PdNiO$_{2}$ (R$\bar{3}$m), -1% (0001) biaxial strain by LDA → volume 10.0 Å³/atom
Hf4CN3 (Pmmm) by r2SCAN+SOC → volume 11.8 Å³/atom
La$_{6}$IrO$_{12}$ (R$\bar{3}$), +1.6% uniaxial strain parallel to [0001] by HSE06 → lattice constant a 10.23 Å, lattice constant c 10.06 Å, density 6.648 g/cm³, mean distance to the nearest neighbour 2.185 Å, shortest distance from La to its first shell of neighbours 2.325 Å, longest distance from La to its first shell of neighbours 2.747 Å
Ba$_{3}$CaO$_{4}$ (Cmmm) by r2SCAN (remark: without LO-TO splitting) → top optical phonon 441 cm-1
Li3Au3H4F2 (Cm) by HSE06 (remark: doubtful: the cell and its end members may not have kept one structure) → energy of mixing from LiAuH2 and LiAuF2 in the R-3m structure -61.22 meV/atom
GaAlNAs (R3m) by r2SCAN (remark: without LO-TO splitting) → top optical phonon 681 cm-1
LiYS$_{2}$ (R$\bar{3}$m) by r2SCAN → volume 20.4 Å³/atom
Y$_{3}$AsTe$_{2}$ (P$\bar{3}$m1), +0.75% (0001) biaxial strain by r2SCAN (remark: without LO-TO splitting) → top optical phonon 204 cm-1
Ba$_{2}$MgTeO$_{6}$ (Fm$\bar{3}$m) by LDA (remark: doubtful) → hole mass (harmonic mean over directions) 1.140 m_e
Ba$_{2}$ZnSeO$_{6}$ (Fm$\bar{3}$m), +1.2% (001) biaxial strain by vdW-DF3-opt1 → lowest optical phonon at the zone centre (negative if imaginary) 104.3 cm⁻¹
Cu$_{2}$HgSnSe$_{2}$Te$_{2}$ (Fmm2), -1% uniaxial strain parallel to [010] by HSE06 → energy relative to the unstrained cell 0.508 meV/atom, uniaxial stress, positive in tension -0.590 GPa
SiGe (P$\bar{6}$m2), +0.5% (0001) biaxial strain by PBEsol on HSE06 bands+SOC → hole mobility at 300 K (normal to the strained plane) 1907 cm²/(V s)
BaSrAl$_{4}$S$_{4}$Se$_{4}$ (C222), at a pressure of 4 GPa by PET-OMAD-S (machine-learned potential) → volume 23.3 Å³/atom
SrRh$_{2}$B$_{2}$N (I4/mmm), at a pressure of 10 GPa by LDA → volume 11.6 Å³/atom
Li2BeSnSe4 (I-4) by PBEsol → hole mass (harmonic mean over directions) 0.507 m_e, shear modulus (Hill average) 17.36 GPa, Young's modulus (Hill average) 45.26 GPa, elastic constant C11 54.28 GPa, elastic constant C12 25.30 GPa
Ba$_{2}$SrP$_{2}$O$_{6}$ (C2/m) by r2SCAN → mean distance from the P site to its 3 nearest neighbours 1.604 Å
WRh$_{3}$ (P6$_{3}$/mmc) by HSEsol → density of states within about 0.2 eV of the Fermi level 0.547 states/eV per atom
BaCuAs (P$\bar{6}$m2) by HSE06 → calculated band gap 0.67 eV
MoZnInF$_{6}$ (P312) by PBEsol → elastic Debye temperature 211.9 K
PbGe3C2 (P3m1), at 5 GPa by HSE06 (remark: doubtful) → density of states within about 0.2 eV of the Fermi level 0.118 states/eV per atom
Hf$_{3}$TaAl$_{2}$ (P$\bar{3}$m1) by HSE06 → calculated band gap 0.00 eV
Mo2CSi (P63/mmc) by HSE06 → calculated band gap 0.00 eV
LaCoRh (Imma) by PBEsol+DMFT (remark: not the ground state) → largest lasting moment of a d shell in the paramagnet 0.855 μB, largest instantaneous moment of a d shell 1.646 μB, mass enhancement of the quasiparticles 2.265
rhombohedral AlCrH6 (R-3) by PBEsol+DMFT → largest lasting moment of a d shell in the paramagnet 3.258 μB, largest instantaneous moment of a d shell 3.448 μB